pair of bare Cu(111) and, as its reference, amorphous SiO2 with 4.1 OH/nm², initial uptake of tetrakis(dimethylamido)hafnium after the inhibitor benzotriazole (100 Pa; a layer with a one-molecule gap in each cell wherever it stays), gas-phase precursor at a pressure of 10 Pa / transition-state theory on optB88-vdW//r2SCAN+rVV10 (no better than guessing on published processes) (remark: r2SCAN+rVV10 missed its lab check on sticking probabilities; first steps on ideal surfaces, not a film's selectivity; one patch of a glass that a learned potential made; the limits are for a further step that takes 1 s or no time; the slab has a lower form; this approach missed its lab check on selectivity; uptake on Cu(111) may be too high; uptake on SiO2 may be too low) / lower bound on the orders of magnitude by which uptake is faster on Cu(111) than on SiO2 at 250 °C: -16.2 / lower bound on the orders of magnitude by which uptake is faster on Cu(111) than on SiO2 at 350 °C: -15.1 / upper bound of log_10(r_Cu(111)/r_SiO2), r = uptake rate, at 250 °C: -15.1 / upper bound of log_10(r_Cu(111)/r_SiO2), r = uptake rate, at 350 °C: -12.9